DFT results

Calculations on Ag₂I₄Se (space group I4/m, #87) (on the lattice of Ag2TeI4) with r2SCAN meta-GGA yield a static dielectric constant of 13.1.